Computed values

tetragonal Pt₄AgZn₅ [#123], point defect V_Pt× (site 2 of 2), pure-element reservoirs, 40-atom supercell
functional: OFR2
remark: doubtful: it includes the strain energy of another functional's geometry
energy of formation: 1.32 eV

rhombohedral CsYIn₂Br₆ [#146], point defect Inᵢ×, pure-element reservoirs, 30-atom supercell
functional: hybrid DFT (HSE06)
remark: doubtful: it includes the strain energy of another functional's geometry
energy of formation: 2.10 eV

monoclinic IrPtGe₂ [#11], point defect V_Pt×, pure-element reservoirs, 32-atom supercell
functional: DFT (r2SCAN)
energy of formation: 1.74 eV

tetragonal Mg₂PdGa₈ [#123], point defect V_Ga× (site 2 of 3), pure-element reservoirs, 33-atom supercell
functional: SevenNet-l3i5 (machine-learned potential)
energy of formation: 0.13 eV

trigonal YAuIn [#157], point defect Y_In×, pure-element reservoirs, 27-atom supercell
functional: DFT (r2SCAN)
energy of formation: 0.55 eV

orthorhombic CdHg₄SSe₄ [#44], point defect V_Se× (site 2 of 4), pure-element reservoirs, 30-atom supercell
functional: DFT (PBEsol)
energy of formation: 1.94 eV

Co3Ag2Al3 [C2], neutral Al-on-Ag antisite (next to 2 Ag, 5 Al and 5 Co), 32-atom cell, from the pure elements
functional: DFT (r2SCAN)
energy of formation: -0.91 eV

tetragonal Ag₂CuTiS₄ [#121], point defect V_Ti×, pure-element reservoirs, 40-atom supercell
functional: DFT (r2SCAN)
energy of formation: 7.02 eV

trigonal Ba₃ScHf₂O₉ [#164], point defect V_O× (next to 1 Hf and 1 Sc), pure-element reservoirs, 30-atom supercell
functional: BEEF-vdW
remark: doubtful: it includes the strain energy of another functional's geometry
energy of formation: 0.77 eV

cubic Sr₂Ca₆IrPd [#225], point defect Ir_Ca×, pure-element reservoirs, 40-atom supercell
functional: hybrid DFT (HSE06)
remark: doubtful: it includes the strain energy of another functional's geometry
energy of formation: 0.46 eV

Mg3In2SnO8 [Cm], neutral Li interstitial, 28-atom cell, from the pure elements
functional: AM05
remark: doubtful: it includes the strain energy of another functional's geometry
energy of formation: -0.18 eV

tetragonal Sr₂MgAu₄Ge₃ [#115], point defect V_Au× (site 3 of 3), pure-element reservoirs, 30-atom supercell
functional: MACE-MPA-0 (machine-learned potential)
energy of formation: 1.41 eV